DFT results

HSE06 (partly with r²SCAN force constants) + T-matrix and Boltzmann transport predicts that a substitutional C impurity at the Ga site in corundum-type Ga2O3 (1E20 defects/cm3 of charge +1, C relaxes away from the ideal site, no phonon scattering by carriers, direction-averaged) (remark: the same calculation in r2SCAN missed its lab check on dopants that give free carriers; the defect's scattering is probably a little low) has a phonon thermal conductivity kph at 300 K for a Casimir length of 20 nm of 4.88 W/m·K, a phonon thermal conductivity kph at 300 K for a Casimir length of 100 nm of 7.01 W/m·K and a phonon thermal conductivity kph at 300 K for a Casimir length of 1000 nm of 9.94 W/m·K.
PBEsol on r²SCAN+rVV10 geometries gives a free-standing (101) film of 8 cation layers cut from polar orthorhombic (Pca21) HfO2 (polar axis c, with 3 × (O added as a peroxide) on each face per 36 Å² cell) (remark: not checked against measurements) a bulk energy difference ΔE, parent phase minus monoclinic (P21/c) phase of 60.0 meV per cation.
r²SCAN+rVV10 gives a short-circuited metal-insulator-metal stack (metal: Rh(001), insulator: wurtzite AlN(0001)) (single-domain film of 8 cation layers, sharp interfaces, fcc Rh electrodes strained to the film lattice, layer 1 at the interface P points away from) (remark: not checked against measurements) a mean cation Bader charge q_Bader in cation plane 7 of 2.39 e and a mean cation Bader charge q_Bader in cation plane 8 of 2.29 e.
rev-vdW-DF2 with HSE06 band edges gives Sb on Se's site in alpha-GeSe (Pnma) (with the pure elements as reservoirs) (remark: not checked against measurements) a defect formation energy at mid-gap of 1.30 eV and a stable charge state q at midgap EF of -1 e.
PBEsol on HSE06 geometries gives a substitutional Zn impurity at the Si site in sinoite (Si2N2O) (charge +1, spin 3/2, about C1 symmetry, nucleus: Si with 1 O at 1.61 Å and 3 N at 1.70 to 1.74 Å, 1.74 Å from the atom with the most spin, mean of 3 alike) (remark: not fully relaxed) a net unpaired spin inside the atomic Voronoi polyhedron of 0.000 electrons.
B3LYP-D4/C-PCM with 12 explicit outer waters predicts that aqueous [VO(O2)(H2O)4]⁺ (pentagonal bipyramidal, singlet, ligand bound by 2 O; ligand, in any protonation state: peroxide) has an average V–O(ligand) bond length of 1.859 Å, a V–oxo bond length (avg.) of 1.594 Å, an average V–Ow bond distance of 2.121 Å, a number of H-bonds donated by the solute to the outer waters of 8 and a number of H-bonds accepted by the solute from the outer waters of 4.
ωB97X-D3(BJ) predicts that gaseous SiH3(dmae)⁺ (doublet, rearranged, cation of: (2-dimethylaminoethoxy)silane) has a ZPVE of 4.808 eV.
r²SCAN+rVV10//rev-vdW-DF2 predicts that Mo/N-terminated β-Mo2N(001) with adsorbed Mo(NH)(PF3)4 (remark: the same calculation in rev-vdW-DF2 missed its lab check; some starts fell apart, so it may be short-lived) has a ΔE_form, energy zero set by solid Mo and HF, PH3, NH3 and H2 gases of -11.31 eV.
RPBE//rev-vdW-DF2 gives cyclo[CH(SiCl)CHCHCHCH]* ⟶ (Cp)* + SiCl* on NbSi2(10-12) with Si termination (remark: not checked against measurements) a ΔE of reaction with adsorbates at infinite separation of -0.53 eV.
PBEsol ΔSCF on r²SCAN+rVV10 geometries predicts that a C atom (in C4H12NSi; bonded to 2 H, N and C; one of 2 alike) of reacted SiH3(NEt2) (split into C4H12NSi (on Al and O) and H (on Al)) on bare α-Al2O3(0001) (coverage 0.73 per nm²) (remark: its lab check passed, but had no case like this; other products may be lower) has a C 1s core ionization energy (relative to the vacuum level of the surface with no adsorbate, calibrated using one experimental peak) of 291.04 eV.
DFT-LDA gives 3L MoSe2/WSe2/WSe2 (bottom → top, AbA BaB AbA) (stacking notation starts at the bottom, capitals mark anions, common in-plane lattice imposed on the layers) (remark: not checked against measurements) an out-of-plane distance between the interfacial atomic planes of layers 1 and 2 from the bottom of 3.059 Å and an out-of-plane distance between the interfacial atomic planes of layers 2 and 3 from the bottom of 3.069 Å.
DFT (PBEsol) predicts that anti-site disordering in Al3Nb (I4/mmm) (tetragonal D022, degree of long-range order 0.75 on a scale from 0 for random to 1 for ordered) has a minimum interatomic distance r_min for Nb-Nb pairs of 2.73 Å, a minimum interatomic distance r_min for Nb-Al pairs of 2.66 Å and a minimum interatomic distance r_min for Al-Al pairs of 2.66 Å.
optB88-vdW//r²SCAN+rVV10 predicts that the reaction Hf(OtBu)4 → Hf(OtBu)3* + OtBu* (Hf(OtBu)4 = tetrakis(tert-butoxo)hafnium) at a full inhibitor layer of ethanol (bound by EtOH → C2H5O* + ½ H2; 6.7 per nm²), less one molecule per cell, on clean W(110) (supercell area of 1.48 nm²) (remark: not checked against measurements; a higher saddle may lie on the way; an inhibitor lifts off the surface, over an unknown barrier; from a constrained structure, not a true saddle; includes a rearrangement of the surface; the inhibitors move aside, over an unknown barrier; the reference layer relaxed to a lower form) has a transition-state energy referenced to the reactants at infinite separation of 0.87 eV, an Ea from the adsorbed state of 2.07 eV and an ETS(inhibited) − ETS(uninhibited), each at its best site of 3.30 eV.
HSE06 hybrid DFT gives a substitutional W impurity at the Ga site in CuAu-ordered Ga0.5Al0.5As (chemically ordered alloy) (remark: spin-orbit coupling matters here, and is left out; less sure for a partly filled d or f shell) a (0/1+) thermodynamic transition level above the valence band edge of 1.13 eV and a (0/1+) thermodynamic transition level below the conduction band edge of 0.72 eV.
LAK on r²SCAN geometries gives an O atom (bonded to 4 In; 3.86 Å from the defect) at an O vacancy holding two H (charge +2; as one H on metal and a hydroxyl; the missing O was bonded to 1 In, 1 Ga and 1 Zn; nearest metals Ga at 1.8 Å, Zn at 2.1 Å, In at 2.1 Å, Ga at 3.0 Å and Zn at 3.6 Å) in amorphous mixed oxide of indium, gallium and zinc in the atomic proportions 2:1:1 (remark: such values missed their lab check; a learned potential made the glass; includes a lasting rearrangement of the glass) a ¹⁷O QCC (C_Q) of -2.41 MHz.
HSE06 (relaxed in HSE06) predicts that a-In-Ga-Zn-O (In:Ga:Zn = 3:1:1) containing an O_i defect (averaged over sites) (remark: a learned potential made the glass; not checked against measurements, and a related check on crystals missed) has a (1-/0) thermodynamic transition level below the conduction band edge of 0.24 eV, a (2-/1-) thermodynamic transition level below the conduction band edge of 1.05 eV, a (2-/0) thermodynamic transition level above the valence band edge of 1.65 eV, a (1-/0) thermodynamic transition level above the valence band edge of 2.06 eV and a (2-/1-) thermodynamic transition level above the valence band edge of 1.24 eV.